- K₃BP₂ (C2/c): HSE06 effective mass of electrons 0.69 m_e
- CI₂OS (P2₁/c): vdW-DF2 (remark: doubtful) effective mass of electrons 0.75 m_e